First-principles data

Crystal, Space group, Method, Average Bader volume of Sr [Å3], Average Bader volume of Pt [Å3]
Pt3Sr, R-3m, r²SCAN, 16.7, 20.1